Calculated properties

| compound | system | method | remark | result |
|---|---|---|---|---|
| Cr at the fcc Cu Σ5 (210)[001] symmetric tilt GB | substituting for Cu 2.6 Å from the boundary plane, one solute atom per 0.86 nm² | r²SCAN | this method missed its lab check | E_seg vs. substitutional solute in bulk Cu (E_seg < 0: segregation favored) -0.01 eV |
| Mn at the Cu(111)/α-Al₂O₃(0001) coincidence interface with O-terminated α-Al₂O₃ | one solute atom per 0.72 nm², matched at 13:4 surface cells, rotated by 13.9°, Al2O3 strained by -4.2% and -4.2% | r²SCAN | not checked against measurements; an idealized interface, with no sites tried inside the Al2O3; a lower, rearranged form isn't counted; the host has moments that may be an artifact | E_seg at the most favorable segregation site, relative to a substitutional site in bulk Cu (negative if bound) -2.35 eV |